DFT results

Compound, Symmetry, Case, Method, Result
Zn2CuYO4, P-3m1, -, r2SCAN meta-GGA, calculated bandgap energy 1.8 eV
Mn4Sb2O9, P-1, -, r2SCAN+U, K_0 148 GPa
BiHo3S6, Ia-3, -, r2SCAN meta-GGA, K_0 69 GPa
Ba2Li2KH5Cl2, I4/mmm, -, r2SCAN meta-GGA, formation energy from the elements -1.1 eV per atom
SnZr20Sb12N3, P-31m, -, r2SCAN meta-GGA, net spin moment 0.0 Bohr magnetons per atom
W4Pb3CaO16, P-4, (112) slab, r2SCAN meta-GGA, surface energy per unit area 0.4 J m-2
BeIr6Y2, Fm-3m, -, r2SCAN meta-GGA, D_calc 15.79 g/cm3; energy above the convex hull of competing phases 144 meV per atom; crystal binding energy relative to isolated atoms 6.65 eV per atom; N(E_F) 0.58 per eV per atom
InN, P63mc, (10-10) slab, r2SCAN+rVV10, surface energy per unit area 2.0 J m-2